Calculated properties

Calculations on dissociative loss of F from Al(N(CH3)2)2F* to Al(N(CH3)2)2* + F* on Al-terminated ZrAl3(110) of D0₂₃ type with optB88-vdW//rev-vdW-DF2 (remark: the same calculation in rev-vdW-DF2 missed its lab check) yield a reaction barrier measured from the adsorbed reactant of 0.58 eV and an energy of the activated complex relative to the reactant in the gas phase of -2.53 eV.
Calculations on the reaction AlH3(N(CH3)3)* → AlH3* + N(CH3)3* on Al/Ni-terminated NiAl(110) precovered with 3.0 Me-amd per nm² (1.64 nm² cell, Me-amd: N,N'-dimethylacetamidinate) with RPBE//rev-vdW-DF2 (remark: getting through the layer probably has a higher barrier; the reactant is unbound in this method, so this means little) yield a reaction barrier measured from the adsorbed reactant of 2.67 eV.
Calculations on N loss from adsorbed N2O to give NO* and N* on Rh(111) after preadsorption of 1.9 C5H5 per nm² (1.57 nm² of surface per periodic cell) with RPBE//rev-vdW-DF2 (remark: the reactant is unbound in this method, so this means little) yield a reaction barrier measured from the adsorbed reactant of 0.29 eV.
Calculations on the elementary step SiH3N(CH3)2* ⟶ N(CH3)2* + SiH3* on TaSi2(10-12) (Si termination) precovered with 7.9 CH3/nm² (1.53 nm² of surface per periodic cell) with rev-vdW-DF2 (remark: this method missed its lab check on clean surfaces' barriers; the surface itself rearranges; an adsorbed state may be short-lived; it may split as it lands; the layer has a lower arrangement that the search missed; the saddle has no imaginary mode on a rigid slab; the layer rearranges into a higher form than its reference, and a lower one may exist) yield a reaction barrier measured from the adsorbed reactant of 1.43 eV.
With r2SCAN+rVV10//rev-vdW-DF2, we obtain for HCHO* → HCO* + H* on Ir(111) precovered with 1.9 hfac nm⁻² (1.61 nm² cell, hfac: hexafluoroacetylacetonate) (remark: the same calculation in rev-vdW-DF2 missed its lab check on clean surfaces' barriers; the saddle is mainly another motion than the bond's breaking) a reaction barrier measured from the adsorbed reactant of 0.20 eV and a reverse activation barrier from the separately adsorbed products of 0.82 eV.
Calculations on the reaction CH3OH* → CH3O* + H* on Ru(10-15) precovered with 2.4 Me-amd per nm² (1.69 nm² cell, Me-amd: N,N'-dimethylacetamidinate) with RPBE//rev-vdW-DF2 (remark: the reactant is unbound in this method, so this means little) yield a reaction barrier measured from the adsorbed reactant of 0.71 eV.
With RPBE//rev-vdW-DF2, we obtain for the surface reaction Al(C2H5)Cl* → AlCl* + C2H5* on θ-phase CuAl2(101) (Al/Cu termination) a reaction barrier measured from the adsorbed reactant of 0.89 eV.
Calculations on the dissociation step *Hf(HF)(NH)F3 → *Hf(NH)F3 + *HF on the (100) facet of HfN terminated by both Hf and N with optB88-vdW//rev-vdW-DF2 (remark: the same calculation in rev-vdW-DF2 missed its lab check; freeing the products takes more than this barrier; a reactant or product has no intact minimum) yield a reaction barrier measured from the adsorbed reactant of 0.37 eV.
With r2SCAN+rVV10//rev-vdW-DF2, we obtain for the reaction Mo((CH3)3CN)2(N(CH3)2)2* → Mo((CH3)3CN)(N(CH3)2)2* + (CH3)3CN* on Si-terminated tetragonal MoSi2(112) precovered with 19.4 Mo per nm² (1.65 nm² of surface per periodic cell) (remark: the same calculation in rev-vdW-DF2 missed its lab check on clean surfaces' barriers; an adsorbed state may be short-lived; only an estimate, as no saddle converged) a reaction barrier measured from the adsorbed reactant of 0.37 eV.
Calculations on CH3C(C)NH2* dissociation to CH2C(C)NH2* + H* on the CoSi2(110) surface exposing both Co and Si with r2SCAN+rVV10//rev-vdW-DF2 (remark: the same calculation in rev-vdW-DF2 missed its lab check; the barrier may be too low, as DFT didn't follow the whole path) yield a reaction barrier measured from the adsorbed reactant of 1.10 eV.
Calculations on the dissociation of adsorbed Al(CH3)2Cl into adsorbed Al(CH3)2 and Cl on the Br-covered, Al-terminated Al3Ta(110) surface (7.2 Br nm⁻²) (1.4 nm² of surface per periodic cell) with rev-vdW-DF2 (remark: this method missed its lab check on clean surfaces' barriers; the surface itself rearranges; the layer rearranges into a lower form than its reference; the layer has a lower arrangement that the search missed; counts from the reactant's rearranged layer; may include a further rebuilding of the surface) yield a reaction barrier measured from the adsorbed reactant of 0.61 eV.
With RPBE//rev-vdW-DF2, we obtain for cleavage of SiH3Cl* into SiH3* and Cl* on CoSi(100) with Co/Si termination and 8.5 preadsorbed Cl per nm² (1.17 nm² of surface per periodic cell) (remark: the surface itself rearranges; an adsorbed state may be short-lived; the saddle has no imaginary mode on a rigid slab; the layer rearranges into a higher form than its reference, and a lower one may exist; the reactant is unbound in this method, so this means little) a reaction barrier measured from the adsorbed reactant of 4.69 eV.
Calculations on the dissociation of adsorbed Si3H8 into adsorbed SiH3SiH2SiH2 and H on the Si-terminated C54-TiSi2(111) surface precovered with 4.4 CH3CH(CH3)O/nm² (1.36 nm² of surface per periodic cell) with r2SCAN+rVV10//rev-vdW-DF2 (remark: the same calculation in rev-vdW-DF2 missed its lab check on clean surfaces' barriers; the surface itself rearranges; the layer rearranges into a lower form than its reference; an adsorbed state may be short-lived; it may split as it lands; the layer has a lower arrangement that the search missed; the saddle has no imaginary mode on a rigid slab; counts from the reactant's rearranged layer; the top may be too high, as its layer is in a higher form than the reactant's; the search may have missed a lower arrangement of the layer; the barrier may be too low, as DFT didn't follow the whole path) yield a reaction barrier measured from the adsorbed reactant of 1.85 eV.
With RPBE//rev-vdW-DF2, we obtain for the surface reaction CH3OH_ads → CH3_ads + OH_ads on Mo(321) with a F precoverage of 10.8 × 10¹⁴ atoms/cm² (1.11 nm² of surface per periodic cell) (remark: a structure isn't fully relaxed; the reactant is unbound in this method, so this means little) a reaction barrier measured from the adsorbed reactant of 1.12 eV.
With r2SCAN+rVV10//rev-vdW-DF2, we obtain for the formation of Mo* and cyclo[CCHCHCHCHCH]* from Mo(cyclo[CCHCHCHCHCH])* on the Mo5Si3(110) surface terminated by Si atoms (remark: the same calculation in rev-vdW-DF2 missed its lab check; DFT didn't follow the whole path; the saddle is mainly another motion than the bond's breaking) a reaction barrier measured from the adsorbed reactant of 2.52 eV.
With rev-vdW-DF2, we obtain for the reaction SiH2I2* → SiH2I* + I* on Si-terminated MnP-type RhSi(011) (axes b < a < c) precovered with 4.4 PF3 per nm² (1.58 nm² cell) (remark: this method missed its lab check on clean surfaces' barriers) a reaction barrier measured from the adsorbed reactant of 1.17 eV, a reverse activation barrier from the separately adsorbed products of 1.51 eV and an energy of the activated complex relative to the reactant in the gas phase of 0.81 eV.
With RPBE//rev-vdW-DF2, we obtain for the elementary step Al(CH3)2Cl* → Al(CH3)2* + Cl* over Al/Ir-terminated IrAl(110) with 3.9 Al adatoms per nm² (1.02 nm² of surface per periodic cell) (remark: it may split as it lands) a reaction barrier measured from the adsorbed reactant of 0.28 eV.
Calculations on the reaction Si(CH3)3* → Si(CH3)2* + CH3* on Co(0001) with optB88-vdW//rev-vdW-DF2 (remark: the same calculation in rev-vdW-DF2 missed its lab check) yield a reaction barrier measured from the adsorbed reactant of 0.47 eV.
Calculations on the bond scission of adsorbed OCFO that gives CO2* and F* on copper (111) with optB88-vdW//rev-vdW-DF2 (remark: the same calculation in rev-vdW-DF2 missed its lab check) yield a reaction barrier measured from the adsorbed reactant of 0.51 eV.
Calculations on surface dissociation of AlH(dmap)* into AlH* and dmap* on Al-terminated Ni2Al3(10-11) (dmap: 1-dimethylamino-2-propoxide) with r2SCAN+rVV10//rev-vdW-DF2 (remark: the same calculation in rev-vdW-DF2 missed its lab check; DFT didn't follow the whole path) yield a reaction barrier measured from the adsorbed reactant of 1.25 eV.
Calculations on Cl elimination from SiClOC(CH3)(CHC(CH3)(O))* on Sc/Si-terminated ScSi(010), lattice axes ordered c < a < b, yielding SiOC(CH3)(CHC(CH3)(O))* + Cl* with optB88-vdW//rev-vdW-DF2 (remark: the same calculation in rev-vdW-DF2 missed its lab check) yield a reaction barrier measured from the adsorbed reactant of 0.02 eV.
Calculations on cyclo[CH2CH2CH2CH2CH2CH]* → cyclo[CH2CH2CH2CH2CHCH]* + H* on Pt(111) with r2SCAN+rVV10//rev-vdW-DF2 (remark: the same calculation in rev-vdW-DF2 missed its lab check) yield a reaction barrier measured from the adsorbed reactant of 0.73 eV.
Calculations on CH3CH2CH2* dissociation to CH3CH2CH* + H* on the Ti5Si3(0001) surface exposing both Si and Ti with rev-vdW-DF2 (remark: this method missed its lab check; the program warned about an electronic state; the barrier may be too low, as DFT didn't follow the whole path) yield a reaction barrier measured from the adsorbed reactant of 0.98 eV.
With RPBE//rev-vdW-DF2, we obtain for the reaction C2H2* → 2 CH* on Ru/Si-terminated CsCl-type RuSi(110) precovered with 14.4 Si per nm² (0.97 nm² cell) (remark: the surface itself rearranges; an adsorbed state may be short-lived; the barrier may be too high, as the path starts above the reactants' lowest state) a reaction barrier measured from the adsorbed reactant of 1.92 eV and a reverse activation barrier from the separately adsorbed products of 2.95 eV.
With RPBE//rev-vdW-DF2, we obtain for the surface reaction SiH4_ad → SiH3_ad + H_ad on Si-terminated WSi2(112) (tetragonal phase) in the presence of 14.5 coadsorbed O per nm² (1.24 nm² of surface per periodic cell) (remark: the surface itself rearranges; the layer has a lower arrangement that the search missed; the barrier may be too high, as the path starts above the reactants' lowest state; the layer rearranges into a higher form than its reference, and a lower one may exist; may include a further rebuilding of the surface; the reactant is unbound in this method, so this means little) a reaction barrier measured from the adsorbed reactant of 2.50 eV.
With optB88-vdW//rev-vdW-DF2, we obtain for the reaction Si2H6* → 2 SiH3* on Ni-terminated δ-Ni2Si(100) (axes b < a < c) precovered with 2.9 CH2CHCH2 per nm² (1.05 nm² of surface per periodic cell) (remark: the same calculation in rev-vdW-DF2 missed its lab check on clean surfaces' barriers; the layer rearranges into a higher form than its reference, and a lower one may exist; it may split as it lands; only an estimate, as no saddle converged) a reaction barrier measured from the adsorbed reactant of 0.78 eV.
With RPBE//rev-vdW-DF2, we obtain for the elementary step SiH2SiH2* → 2 SiH2* on HfSi(210) with Si termination (indexed with b < c < a) a reaction barrier measured from the adsorbed reactant of 0.93 eV.
With RPBE//rev-vdW-DF2, we obtain for Al(CH3)2Cl* dissociation to Al(CH3)2* and Cl* on the Al/Sc-terminated Al3Sc(111) surface at a preadsorbed I coverage of 5.2 nm⁻² (1.16 nm² of surface per periodic cell) (remark: the layer rearranges into a higher form than its reference, and a lower one may exist; the saddle has no imaginary mode on a rigid slab; the reactant is unbound in this method, so this means little) a reaction barrier measured from the adsorbed reactant of 0.42 eV.
Calculations on the SiF3CH3* → SiF2CH3* + F* step on ZrSi2(021) with Si termination and axes c < a < b with r2SCAN+rVV10//rev-vdW-DF2 (remark: the same calculation in rev-vdW-DF2 missed its lab check; DFT didn't follow the whole path) yield a reaction barrier measured from the adsorbed reactant of 0.45 eV and an energy of the activated complex relative to the reactant in the gas phase of 0.13 eV.